{"formula": "a-In-Ga-Zn-O (In:Ga:Zn = 2:1:2) containing an F_i defect", "case": "at a site where it rests at charge -1 as a fluoride ion, with F bonded to Zn at 2.06 Å, Zn at 2.09 Å, In at 2.37 Å, Fermi level at the conduction band minimum, against ½F2", "xc": "HISS", "remark": "a learned potential made the glass; not checked against measurements; one site in one model", "E_f (q = -1) [eV]": -3.38}
{"formula": "a-InGaO (In:Ga = 3:1)", "case": "13 O atoms (those within 4 Å of the defect) at an O vacancy holding one H (charge +1; as H on metal; the missing O was bonded to 3 In and 1 Ga; nearest metals Ga at 1.7 Å, In at 2.2 Å, In at 2.5 Å, Ga at 3.3 Å and In at 3.4 Å)", "xc": "DFT-r2SCAN", "remark": "not checked against measurements; a learned potential made the glass; without the cell's charged background, about 0.2 eV higher per unit of positive charge", "average initial-state O 1s core-level binding energy shift relative to the same atoms in the defect-free structure [eV]": 0.05}
{"formula": "YAl3N4", "sg": "Cm, No. 8", "case": "substitutional germanium on the yttrium site (GeY), an ordered alloy, with the pure elements as reservoirs", "xc": "DFT-HSE06", "remark": "a hybrid suits this metal reservoir poorly; not checked against measurements", "midgap formation energy [eV]": 0.78, "stable charge state q at midgap EF [e]": 1, "energy of formation for net charge +1 with the electron chemical potential at the VBM [eV]": -1.09}
{"formula": "amorphous InGaZnO4 (cooled at 3 K/ps)", "case": "In atom (with a share of the trapped electrons; neighbours O at 2.21, 2.23, 2.29, 2.33 and 2.60 Å; nearest metal Ga at 2.60 Å; 1.83 Å from the defect) at an O vacancy holding one H (charge -1; as H on metal; the missing O was bonded to 2 In and 1 Ga; nearest metals Ga at 1.5 Å, In at 1.8 Å, In at 2.3 Å, Zn at 3.1 Å and Zn at 3.2 Å)", "xc": "HSE06 ΔSCF on r²SCAN geometries", "remark": "not checked against measurements; a learned potential made the glass; it may ionize in a larger cell; metals trap two of the electrons, and in HSE06 such forms are almost never as stable as charge +1; without the cell's charged background, about 0.2 eV higher per unit of positive charge", "EB(In 3d) − ⟨EB(In 3d, defect-free film)⟩ [eV]": -0.36}